DFT results

With GGA-PBEsol, we obtain for the band of the skeletal bend at CH bonded to two C and Ru (the lower in wavenumber of 2 such; 2 modes per cell) at the reacting site after the step RuCp2 → Ru(C5H5)* + C5H5* on bare W(110) (1.1 nm² cell) (remark: not checked against measurements; the product may have lower forms) a surface-normal component of the infrared intensity per cell of 0.0 km/mol.